HSE06 on r2SCAN geometries gives an O atom (bonded to 1 Ga and 2 Zn; to 2 In and 1 Zn without the defect; 2.71 Å from the defect) at interstitial H (charge -1; as a hydroxyl; nearest metals Zn at 2.3 Å, Zn at 2.4 Å, Zn at 2.5 Å, Zn at 2.6 Å and In at 2.8 Å) in amorphous indium gallium zinc oxide with an atomic ratio of In:Ga:Zn = 2:1:3 (remark: such values missed their lab check; a learned potential made the glass; metals trap two of the electrons, and in HSE06 such forms are almost never as stable as charge +1; includes a lasting rearrangement of the glass) an oxygen-17 quadrupolar coupling C_Q of -3.22 MHz.
HSE06 on r2SCAN geometries gives Mg_Si at the Si core of the vacancy-type Frank partial dislocation in SiC (P63mc, #186) (4H polytype, b = 1/4[0001], u = ⟨11-20⟩, stacking-fault plane (0001), lowest-energy core model found, linear defect density 1 per 12.3 Å) (remark: not checked against measurements) a (+1/0) transition level above the bulk valence band maximum for the defect in bulk material of 0.32 eV, a (0/-1) transition level above the bulk valence band maximum for the defect in bulk material of 0.67 eV and a (-1/-2) transition level above the bulk valence band maximum for the defect in bulk material of 1.15 eV.
r²SCAN gives an O atom (bonded to 1 In and 2 Zn; 3.70 Å from the defect) at interstitial H (charge +1; as a hydroxyl; nearest metals Zn at 2.3 Å, Zn at 2.4 Å, Zn at 2.5 Å, Zn at 2.5 Å and Zn at 2.8 Å) in amorphous In-Zn oxide (In:Zn = 1:5) (remark: not checked against measurements; a learned potential made the glass; without the cell's charged background, about 0.2 eV higher per unit of positive charge; with the core hole its sign may differ) an initial-state contribution to the O 1s binding energy shift from the average over O atoms in the defect-free film of -0.48 eV and a defect-induced initial-state shift in the O 1s binding energy of the same atom of -0.11 eV.
PBE0-D3(BJ)//ωB97X-D3(BJ) gives the gas-phase dissociative electron attachment e⁻ + WO2(NEt2)2 → WO(NEt2)2⁻ + O (remark: not checked against measurements) a thermodynamic threshold energy at 0 K of 6.87 eV.